Sn3ZnO4 [Pmm2]; mBJ; electron effective mass 0.55 electron masses